DFT results

According to PBEsol against the same mixture relaxed again, Li3SnGe2 [Cmcm] (compare: mixture) has an E(compound) − E(competing-phase mixture) in PBEsol of 71 meV/atom. According to PBEsol against the same mixture relaxed again, SrAg$_{6}$Al$_{4}$Ge$_{2}$O$_{12}$ [No. 12] (compare: mixture) has an E(compound) − E(competing-phase mixture) in PBEsol of 20 meV/atom. At the PBEsol against the same mixture relaxed again level, LiSi$_{7}$B$_{6}$ [No. 64] (compare: mixture) shows an E(compound) − E(competing-phase mixture) in PBEsol of 48 meV/atom.